Calculated properties

When the reaction C2H2(g) → C2H2* (addition to dangling bonds; one C atom bonds to the bare site) at a bare C atom on diamond (111) face with all other surface sites capped by H atoms (a neighbouring C bears H, 0.88 nm² cell) is calculated with r2SCAN+rVV10, the transition-state interatomic distance of the C–C bond made in the reaction is 2.36 Å and the lower bound on the magnitude of the imaginary frequency at the transition state is 287 1/cm.
We ran r2SCAN+rVV10 on the reaction C5H9O* → C4H9* + CO* at a full inhibitor layer of pivalic acid (bound by tBuCOOH → C5H9O* + O* + ½ H2; 2.6 per nm²) on bare Mo(110) (1.54 nm² cell) and found that its interatomic C–C distance at the TS for a bond that breaks is 2.36 Å, its lower bound on ν_imag of the transition state is 149 1/cm and its ZPE correction to the barrier is -0.13 eV.
We ran r2SCAN+rVV10 on the reaction C2H3O2* → CH3* + CO2 at a full inhibitor layer of acetic acid (bound by AcOH → C2H3O2* + ½ H2; 5.6 per nm²) on bare (100) face of TiN (1.78 nm² cell) and found that its interatomic C–C distance at the TS for a bond that breaks is 2.21 Å, its shorter of the two scissile oxygen–titanium bond distances at the transition state is 2.19 Å, its oxygen–titanium distance in the transition state for the longer of the two such bonds broken in the reaction is 4.81 Å and its lower bound on ν_imag of the transition state is 423 1/cm.
We ran r2SCAN+rVV10 on the reaction C2F3O2* → CF3* + CO2 at a full inhibitor layer of CF3COOH (bound by CF3COOH → C2O2F3* + ½ H2; 6.3 per nm²) on bare Ru(0001) slab (1.57 nm² cell) (remark: other bonds change too) and found that its interatomic C–C distance at the TS for a bond that breaks is 1.99 Å, its shorter of the two scissile oxygen–ruthenium bond distances at the transition state is 2.03 Å, its oxygen–ruthenium distance in the transition state for the longer of the two such bonds broken in the reaction is 2.92 Å and its lower bound on ν_imag of the transition state is 265 1/cm.
When the reaction C2H3O2* → CH3* + CO2 at a full inhibitor layer of acetic acid (bound by AcOH → C2H3O2* + ½ H2; 7.4 per nm²) on bare W(110) (1.48 nm² cell) is calculated with r2SCAN+rVV10, the interatomic C–C distance at the TS for a bond that breaks is 2.24 Å, the shorter of the two scissile oxygen–tungsten bond distances at the transition state is 2.08 Å, the oxygen–tungsten distance in the transition state for the longer of the two such bonds broken in the reaction is 2.12 Å and the lower bound on ν_imag of the transition state is 276 1/cm.